First-principles data

- Lu₆Co₆Ni₁₆Al (#225): DFT (PBEsol) net magnetic moment μ 0.4 Bohr magnetons per atom
- MnCo₃B₂ (#42): DFT (r2SCAN) net magnetic moment μ 1.1 Bohr magnetons per atom
- 4H-ZnS: r2SCANh net magnetic moment μ 0.0 Bohr magnetons per atom
- (PBr3)(P4O9) (R3m): r2SCAN+D4 net magnetic moment μ 0.0 Bohr magnetons per atom
- ZrNiSi (#62): DFT (r2SCAN) net magnetic moment μ 0.0 Bohr magnetons per atom
- Ba3In2O6 (I4/mmm): hybrid DFT (HSE06) net magnetic moment μ 0.0 Bohr magnetons per atom
- Li₂Co₃O₆ (#12): r2SCAN+U net magnetic moment μ 0.0 Bohr magnetons per atom
- Au₂TaI₂F₅ (#2): r2SCAN+rVV10 net magnetic moment μ 0.0 Bohr magnetons per atom
- Th₉Fe₂As₈ (#166): DFT (PBE) net magnetic moment μ 0.1 Bohr magnetons per atom
- CdIrF₆ (#148): DFT (r2SCAN) (remark: the magnetic order is undecided) net magnetic moment μ 0.1 Bohr magnetons per atom
- Tl₂AgFeF₆ (#225): DFT (r2SCAN) net magnetic moment μ 0.0 Bohr magnetons per atom
- SmBi₃ (#229): r2SCAN+rVV10 (remark: 4f moments left out) net magnetic moment μ 0.0 Bohr magnetons per atom